β-silver aluminate, phosphorus replacing oxygen (3-fold site), 1 out of 16; r2SCAN+D3(BJ)-ATM; calculated HOMO-LUMO energy gap ΔEHL: 0.303 eV
Ga4Te2SeS, neutral Ga vacancy (site 7 of 8) in a sheet, 32-atom cell; r2SCAN; calculated HOMO-LUMO energy gap ΔEHL: 0.000 eV
Sb₄O₅Br₂ (P2₁/c), neutral bromine vacancy, 44-atom supercell; HSE06; calculated HOMO-LUMO energy gap ΔEHL: 1.604 eV; total magnetization of the cell: 1 μB; largest atomic spin magnetic moment: 0.153 μB
MnNiCl₆ (P-31m), neutral hydrogen interstitial defect, 24-atom supercell; LDA; calculated HOMO-LUMO energy gap ΔEHL: 0.188 eV; calculated largest energy gap near the Fermi level: 0.206 eV
CdSnO₂ (Pmm2), neutral cadmium antisite on the tin site (site 1 of 2), 24-atom supercell; revPBE0 (remark: doubtful: a label or description may not fit the structure that was computed); calculated HOMO-LUMO energy gap ΔEHL: 1.472 eV
kesterite-type CZTS, iridium replacing tin, 1 out of 4; PBEsol; calculated HOMO-LUMO energy gap ΔEHL: 0.000 eV
TiS₂ (titanium disulfide) (I4/m); PBEsol; calculated HOMO-LUMO energy gap ΔEHL: 0.027 eV
Hg7Se3Te4 (Cm), neutral Hg vacancy (site 1 of 7), 42-atom cell; LDA; calculated HOMO-LUMO energy gap ΔEHL: 0.000 eV